Calculated properties

## TeSe2 (C2)
r²SCAN+rVV10 results
C46: -12.0 GPa